Calculations on Rb2TiTeSeS in C2/m with r2SCAN+rVV10 yield a calculated band gap of 1.06 eV.
Calculations on Hf2MnPt in P4/mmm with r²SCAN yield an elastic constant (C11) of 300 GPa, an elastic constant (C12) of 124 GPa, an elastic constant (C13) of 134 GPa, an elastic constant (C33) of 301 GPa, an elastic constant (C44) of 66.5 GPa and an elastic constant (C66) of 64.7 GPa.
Calculations on BaPd(PO4)2 in C2/m with r2SCAN shifted to the HSE06 gap yield an onset of direct absorption at 1 per μm of 3.09 eV, a calculated onset above band gap of 0.49 eV, an onset of direct absorption at 10 per μm of 3.68 eV, a direct absorption at 589 nm of 0.00 per μm and an efficiency of an ideal solar cell 0.5 μm thick by direct absorption of 3.1 %.
Calculations on NpRh3Zn2 in P-3m1 with r²SCAN yield a plasma frequency of 3.54 eV, a rms Fermi velocity of 4.04 ×10⁵ m/s, a resistivity times mean free path of 17.5 ×10⁻¹⁶ Ω m², a lowest plasma frequency of 3.45 eV, a highest plasma frequency of 3.71 eV and a resistivity times mean free path along best axis of 15.2 ×10⁻¹⁶ Ω m².
With r²SCAN, we obtain for La3Ni2Al7 in R-3m a unscreened plasma energy of free electrons of 3.83 eV, a least unscreened plasma energy over polarisations of 3.66 eV, a lowest plasmon of 13.63 eV, a sunlight absorbed by an opaque piece of 39 %, a daylight through a 10 nm film of 17 % and a width of hyperbolic range of 0.00 eV.
With r2SCAN+rVV10, we obtain for C10H12CuN8S2 in P21/c a magnetisation of 0.033 T.
Calculations on Nd2ReC2 in Pnma with r²SCAN yield a permittivity at 633 nm (ε1) of 4.0 and a permittivity at 633 nm (ε2) of 15.
With r²SCAN, we obtain for PaRuIn in C2/m a volume of 22.1 Å³ per atom.